Calculated properties

SrHgGeSe4 (Ama2, no. 40) by r2SCAN+rVV10 -> rms displacement along one axis at 0 K (Sr) 0.049 Å, rms displacement along one axis at 0 K (Hg) 0.051 Å, rms displacement along one axis at 0 K (Ge) 0.042 Å, rms displacement along one axis at 0 K (Se) 0.046 Å
YO (R-3m) by DFT-r2SCAN (remark: without LO-TO splitting) -> highest zone-center phonon frequency 598 cm⁻¹